Computed values

crystal & symmetry & system & functional & remark & result \\
\hline
a free-standing (011) film of 8 cation layers cut from polar orthorhombic (Pca21) ZrO2 & - & polar axis c, with 1 × (F⁻ added on the positive face and O replaced by F on the negative face) per 38 Å² cell & r2SCAN+rVV10 & not checked against measurements; the k-mesh can miss a band edge & ionisation energy (polarization's positive face) 8.17 eV; ionisation energy (polarization's negative face) 6.20 eV; electron affinity (polarization's positive face) 4.23 eV; electron affinity (polarization's negative face) 2.27 eV; calculated band gap (counting any surface states) 3.93 eV \\
precursor complex in the gas-phase ligand metathesis of WF₆ with AlI₃ giving WF₅I and AlFI₂ & - & 2S+1 = 1 & ωB97X-D3(BJ) & - & entropy at 298 K and 1 bar relative to the separated reactants -145.7 J/(mol K); total Hirshfeld charge on the first reactant's atoms 0.25 e \\
the third transition state in the aqueous cleavage of the Ga-O bond of Ga(OH)2(H2O)-OIn(OH)2(H2O) (a cluster model of an oxide of In, Ga, Zn or Sn, such as IGZO or ITO) by HF with H3O⁺ & - & 3 further explicit waters, etchant at 1 mol/L, its parts already together, a path on which the metal first binds the new group; at this point: Ga-O breaks and H transfer & B3LYP-D4/C-PCM & - & Ga-O distance (bond to the leaving group) 2.367 Å; magnitude of the imaginary frequency 500 cm-1 \\
interstitial H near the interface of amorphous Al2O3 on amorphous InGa3Zn2O8 & - & 0.6 Å into the amorphous InGa3Zn2O8 from interface 1, bonded to 1 O at charge +1, bonded to 1 Zn at charge -1 & r²SCAN & one site in one model; shallow levels aren't counted; its depth differs with its charge & stable charge across the gap of amorphous InGa3Zn2O8 1 e \\
HfO₂ (polar orthorhombic Pca2₁) doped with Sc on 6.25% of the cation sublattice and charge-balanced by vacancies on 1.56% of O sites & - & one Hf₃₀Sc₂O₆₃ quasi-random supercell as a single-domain (111) film, equibiaxial strain of +1%, Voigt axes set with 1 on the long axis and 3 on the polarization vector counted from the fluorite structure & r2SCAN+rVV10 & not checked against measurements & elastic constant C44 88 GPa; elastic constant C55 83 GPa; elastic constant C66 122 GPa \\
diamond-cubic Ge & Fd-3m & substitutional Ru (Ru_Ge), lowest-energy structure taken separately for each charge & HSE06 & - & isotropic principal value of the elastic dipole (positive if it expands the crystal) (charge 0) -2.1 eV \\
Ni2Si & Pnma & interstitial H, under 1 bar of H2, if no compound forms & PBEsol on rescaled r2SCAN geometries & not checked against measurements & log10 of the solubility in H atoms per host atom (100 °C) -13.4; log10 of the solubility in H atoms per host atom (400 °C) -9.0; log10 of the solubility in H atoms per host atom (800 °C) -6.9 \\
gas-phase dissociative electron attachment e⁻ + Mo(MeCp)2 → Mo(MeCp)⁻ + MeCp & - & - & PBE0-D3(BJ)//ωB97X-D3(BJ) & not checked against measurements & thermochemical threshold energy at 0 K 4.41 eV \\
gaseous RhH(PF3) & - & name: hydrido(trifluorophosphine)rhodium & ωB97M-V//ωB97X-D3(BJ) & - & Rh 4d share of the orbital emptied by vertical ionization 80 %; Rh 5s share of the orbital emptied by vertical ionization 10 %; root-mean-square radius of the orbital emptied by vertical ionization 1.3 Å \\
a shorted capacitor of polar (Pca21) Hf0.5Zr0.5O2 (001) between Si-ended CoSi2(001) electrodes & - & 8 cation planes thick, ordered alloy, fluorite-type CoSi2 strained to fit the film, abrupt single-domain model, polarization counted from cubic fluorite & TASK on r2SCAN+rVV10 geometries & the same calculation in r2SCAN+rVV10 missed its lab check; the electrode is strained by up to 5.1%; includes any change in the interface's bonding & change in the electron barrier on polarization switching (pointing away from the electrode minus toward it) 0.06 eV \\
W(110) (clean surface) & - & reaction MoCl5 → MoCl4* + Cl* at a full inhibitor layer of butylamine (bound by BuNH2 → C4H10N* + ½ H2; 6.1 per nm²), surface cell area 1.48 nm², p = 10 Pa & transition-state theory on r2SCAN+rVV10 & not checked against measurements; each molecule is taken to wait as the bound ion; from a constrained structure, not a true saddle; the adsorbed precursor is ionized, so this holds only at about one per cell; the top may be a constrained point on the way into the layer; with estimated vibrations & log10 of the prefactor of the reaction from the adsorbed state in s⁻¹ (400 °C) 12.2; log10 of the rate constant of the reaction from the adsorbed state in s⁻¹ (400 °C) -7.8 \\
MgO & Fm-3m & S on O's site, in its lowest form at each charge & HSE06 & the supercell may bias an open shell's anisotropy; not checked against measurements & transition level above the valence band top at a hydrostatic volume change of -1.5% (+2/+1) 0.386 eV; transition level above the valence band top at a hydrostatic volume change of +1.5% (+2/+1) 0.539 eV; transition level above the valence band top at -2% biaxial strain in the (001) plane in the most favourable orientation (+2/+1) 0.309 eV; transition level above the valence band top at -1% strain under uniaxial stress along [110] in the most favourable orientation (+2/+1) 0.446 eV; transition level above the valence band top at +1% strain under uniaxial stress along [110] in the most favourable orientation (+2/+1) 0.517 eV \\